First-principles data

r2SCAN+rVV10 predicts that Rb2Cr2TiSe6 in C2/m has an electron band mass of 2.40 m_e. r2SCAN+rVV10 predicts that Na3Nd2YTe6 in C2/m has an electron band mass of 0.45 m_e. r2SCAN+rVV10 predicts that RbMgCd3Sb3 in Pmm2 has an electron band mass of 0.21 m_e. r2SCAN+U gives manganese tungstate (MnWO4) in C2/c an electron band mass of 4.60 m_e. r2SCAN gives BaY2TiN4 in Cmcm an electron band mass of 0.43 m_e. r2SCAN+U gives Ba2Fe(BO3)2 in P-1 an electron band mass of 32.00 m_e. r2SCAN+rVV10 predicts that CoH4C6O3 in P-1 has an electron band mass of 10.00 m_e. r2SCAN gives erbium oxyselenide (Er2O2Se) in P-3m1 an electron band mass of 0.63 m_e. r2SCAN gives Ca2PdF6 in Cmce an electron band mass of 44.00 m_e. r2SCAN gives Na2Mg2O3 in P2_1/c an electron band mass of 0.39 m_e. r2SCAN gives Tl5GaF8 in F-43m an electron band mass of 1.70 m_e. r2SCAN predicts that double perovskite NaGdMgWO6 has an electron band mass of 3.30 m_e. r2SCAN+rVV10 gives Cs2KBi2Cl9 in P321 an electron band mass of 0.90 m_e. r2SCAN predicts that La2Pd2O7 in Fd-3m has an electron band mass of 1.10 m_e. r2SCAN+rVV10 predicts that potassium hexaiodotechnetate(IV) (K2TcI6) in P2_1/c has an electron band mass of 1.80 m_e. r2SCAN+rVV10 gives cubic rubidium selenide an electron band mass of 0.33 m_e. r2SCAN+rVV10 predicts that KPb2CeSe4 in P2/m has an electron band mass of 8.60 m_e. r2SCAN+rVV10 gives CdInAlCl6 in P312 an electron band mass of 0.67 m_e. r2SCAN gives BaP2O6 in P212121 an electron band mass of 0.50 m_e. r2SCAN gives K2ThW3O12 in R-3m an electron band mass of 1.50 m_e. r2SCAN predicts that Rb2CdSnO4 in I-4 has an electron band mass of 0.38 m_e. r2SCAN gives RbTl(SeO4)2 in R-3 an electron band mass of 0.69 m_e. r2SCAN+rVV10 gives CsK2TaTe4 in I-42m an electron band mass of 0.85 m_e. r2SCAN gives CmMnAsO in P4/nmm an electron band mass of 3.30 m_e.